Computed values

formula & system & functional & remark & nuclear quadrupole coupling constant C_Q of ¹⁷O [MHz] \\
\hline
amorphous In-Ga-Zn-O (In:Ga:Zn = 3:1:2) & O atom (bonded to 2 In and 2 Zn; 2.68 Å from the defect) at interstitial H (charge +1; as a hydroxyl; nearest metals Zn at 2.3 Å, Zn at 2.3 Å, Zn at 2.5 Å, In at 2.6 Å and In at 2.7 Å) & LAK on r²SCAN geometries & such values missed their lab check; a learned potential made the glass; the sign means little, as η is near 1 & -1.79 \\